{"compound": "monoclinic GaAlO3", "space_group": "Cm", "method": "r2SCAN", "average distance from the O site to its first coordination shell [Å]": 1.841}
{"compound": "orthorhombic Sc2Se2Te", "space_group": "Immm", "method": "PET-OMat-S (machine-learned potential)", "remark": "without LO-TO splitting", "highest phonon wavenumber at q = 0 (without LO–TO splitting) [cm⁻¹]": 244}
{"compound": "trigonal ZrTiMo", "space_group": "P3m1", "method": "PET-OMAD-S (machine-learned potential)", "remark": "without LO-TO splitting", "highest phonon wavenumber at q = 0 (without LO–TO splitting) [cm⁻¹]": 200}
{"compound": "rhombohedral Ge2Ga2Se5", "space_group": "R3m", "method": "LDA", "computed bandgap energy [eV]": 0.0}